formula; space group; method; E_form [eV/atom]; experimental value
orthorhombic perovskite barium uranate(IV); -; r2SCAN meta-GGA; -3.41; BaUO3 (phase not stated): formation enthalpy -1690 kJ/mol (298.15 K, adopted value, derived from oxygen-rich BaUO3+x samples, solution calorimetry)
Ag8Hg8FeSb7Se16; P1, triclinic; r2SCAN+rVV10; -0.14; -